Calculated properties

Task: estimate the DD-PBE0 result for an interstitial O2 molecule in amorphous InGaZnO4 of low density (4.75 g/cm³) (at a site beside a void where it rests at charge 0 as a triplet O2 molecule, with O bonded to no metal, and O bonded to Zn at 2.49 Å) (remark: a learned potential made the glass; not checked against measurements, and a related check on crystals missed; one site in one model).
Answer: (0/−2) thermodynamic transition level below the conduction band edge 0.78 eV, (0/−1) thermodynamic transition level below the conduction band edge 1.21 eV and (−1/−2) thermodynamic transition level below the conduction band edge 0.35 eV

Q: What does optB88-vdW//r2SCAN+rVV10 give for (cyclopentadienyl)tris(dimethylamido)hafnium adsorbed on amorphous SiO2 film surface with an areal OH density of 4.1/nm² (slab cell with a surface area of 1.45 nm²) (remark: not checked against measurements; one patch of a glass that a learned potential made; the slab has a lower form)?
A: The adsorption energy for molecular (undissociated) adsorption, negative if favorable is -1.51 eV.